DFT results

1. low-density amorphous InGaZnO4 (5.53 g/cm³), In atom (bonded to 5 O at 2.03 to 2.27 Å), defect-free quenched configuration #5: r2SCAN with semicore states (remark: such values missed their lab check, which had only other elements; a learned potential made the glass) ¹¹⁵In nuclear quadrupole coupling constant (C_Q) -265 MHz